Compound  Case  Method  Remark  Lower limit of log10 of the uptake rate on TiN(100) over that on SiO2 (150 °C)  Lower limit of log10 of the uptake rate on TiN(100) over that on SiO2 (250 °C)  Lower limit of log10 of the uptake rate on TiN(100) over that on SiO2 (350 °C)  Upper limit of log10 of the uptake rate on TiN(100) over that on SiO2 (150 °C)  Upper limit of log10 of the uptake rate on TiN(100) over that on SiO2 (250 °C)  Upper limit of log10 of the uptake rate on TiN(100) over that on SiO2 (350 °C)
bare TiN(100) versus amorphous SiO2 with 4.1 OH per nm²  initial uptake of RuO4 after the inhibitor CF3COOH (100 Pa; a full layer wherever it stays), precursor partial pressure 10 Pa  transition-state theory on rev-vdW-DF2//r²SCAN+rVV10 (no better than guessing on published processes)  this method missed its lab check on sticking probabilities; first steps on ideal surfaces, not a film's selectivity; one patch of a glass that a learned potential made; the limits are for a further step that takes 1 s or no time; the slab has a lower form; this approach missed its lab check on selectivity; uptake on TiN(100) is rough  -21.2  -17.2  -16.0  -8.7  -4.8  -1.9